crystal, functional, remark, result
CaWO4(112) (I41/a) on a Ta2O5(111) (C2/c) substrate, r2SCAN+rVV10, -, separation work 1.36 J m-2; d_min (film–substrate) 2.12 Å; interfacial dipole energy -0.775 eV
Ta3B2(100) (P4/mbm) on a LaSeF(10-10) (P63/mmc) substrate, r2SCAN+rVV10, this method failed a lab check: work of separation, separation work 1.10 J m-2
"AlAs(110) (F-43m) on a SnO2(110) (P42/mnm) substrate, lattice match 2", r2SCAN+rVV10, -, separation work 1.63 J m-2; d_min (film–substrate) 1.75 Å; interfacial dipole energy -1.04 eV
Ag(110) (Fm-3m) on a Ti2Se(100) (Pnnm) substrate, r2SCAN+rVV10, -, separation work 2.08 J m-2; d_min (film–substrate) 2.55 Å; Φ(Ag) − Φ(Ti2Se) 0.369 eV
P63/mmc WS2(0001) on Pnnm FeSe2(001), r2SCAN+rVV10, -, separation work 0.327 J m-2; d_min (film–substrate) 3.26 Å; interfacial dipole energy 0.0366 eV
"NbGe2(0001) (P6222) on a PrH2(111) (Fm-3m) substrate, lattice match 3", r2SCAN+rVV10, -, separation work 2.15 J m-2; d_min (film–substrate) 1.95 Å; Φ(NbGe2) − Φ(PrH2) 1.52 eV
I4/mcm Hf2Si(211) on F-43m BP(110), r2SCAN+rVV10, this method failed a lab check: work of separation, separation work 3.33 J m-2
Im-3m Ta(110) on Cmce CoGe2(201), r2SCAN+rVV10, -, separation work 4.14 J m-2; d_min (film–substrate) 2.48 Å; Φ(Ta) − Φ(CoGe2) 0.270 eV
I4/mmm Ba2ZnN2(101) on I4/mmm Pr2O2Te(101), r2SCAN+rVV10, -, separation work 1.82 J m-2; d_min (film–substrate) 2.46 Å; interfacial dipole energy -1.07 eV
F-43m GaN(110) on Fd-3m ZnAl2O4(110), r2SCAN+rVV10, -, separation work 1.78 J m-2; d_min (film–substrate) 1.83 Å; interfacial dipole energy -0.348 eV
"P-3m1 La2O3(0001) on P4mm BaTiO3(100), fit 2", r2SCAN+rVV10, -, separation work 1.64 J m-2; d_min (film–substrate) 1.90 Å; interfacial dipole energy -1.18 eV
BaS3(101) (P-421m) on a ZrMo2O8(20-1) (C2/c) substrate, r2SCAN+rVV10, -, separation work 0.551 J m-2; d_min (film–substrate) 2.58 Å; interfacial dipole energy -0.852 eV